DFT results

According to r2SCAN, HfTa5Mo6(001) surface in Immm, no. 71 (thickness t = 20.4 Å) has a γ_surf of 2.85 J m-2.
According to PBEsol, the (110) surface of Co2Pd2Ni in I4mm (5.5 Å film) has a work function φ of 4.97 eV.
According to OFR2, ZrCu4Al8 in Immm, no. 71 has a DOS near E_F (about ±0.4 eV) of 0.332 states/eV per atom.
According to PBEsol, a (101) surface slab of Pt3Ga (approx. thickness 9 Å, Ni instead of the outermost Pt) has a work function φ of 4.96 eV.
According to SCAN+rVV10, BaPt(11-20) surface in P6_3/mmc, no. 194 (thickness t = 5.0 Å) has a calculated bandgap energy of 0.00 eV.
At the PBEsol level, Ti2N2S in Cmc21 shows an enthalpy of formation of -1.28 eV per atom.
According to r2SCAN, Pb4CdTeSSe3 in Pm, no. 6 has a conduction-band effective mass of 0.18 m₀.
According to HSE06, a neutral Sr vacancy in SrAuAs in P63/mmc (24-atom cell) has a calculated highest occupied to lowest unoccupied eigenvalue gap of 0.000 eV.
According to PBEsol, a Ta atom occupying a Ti lattice site in Ti3Ni4 in R-3, no. 148 (1/12 substitution) has a substitution energy E_sub of 0.49 eV.
At the PBEsol level, the (100) surface of GeSiCSn in Pmm2 (12.6 Å film) (remark: doubtful) shows a work function φ of 4.73 eV.
At the r2SCAN level, a Hf atom occupying a Zr lattice site in Zr4NbC4 in I4/m, no. 87 (1/16 substitution) shows a substitution energy E_sub of -0.08 eV.
At the PBEsol level, Pb substituting for Si (9-fold site) in ScRh3Si7 in R-3c (1 in 28) shows a DOS near E_F (about ±0.4 eV) of 0.218 states/eV per atom.
According to r2SCAN, the neutral Pd vacancy (next to 4 Pd and 8 Pt) in Pt2Pd3 in I4/mmm, no. 139 (25-atom supercell) has an average outward relaxation of the first-neighbor shell around the defect of -0.062 Å and a maximum host-atom displacement of 0.090 Å.
According to PET-OMat-S (machine-learned potential), Fe substituting for V (site 1 of 3) in TiTa2V3C3 in P3m1 (1 in 12) has a substitution energy E_sub of 0.93 eV.
At the SevenNet-0 (machine-learned potential) level, the neutral N vacancy in Zr4BN2 in P2_1/m, no. 11 (supercell size: 28 atoms, reference: pure elements) shows an E_f of 3.58 eV.
According to PBEsol, CsCoF3(11-20) surface in P6_3/mmc, no. 194 (thickness t = 6.2 Å) has a γ_surf of 0.25 J m-2.